Computed values

tetragonal AlTi$_2$N$_3$ [#139]
functional: phonons alone in PBEsol, at 300 K
mean free path of electrons at 300 K: 6.2 nm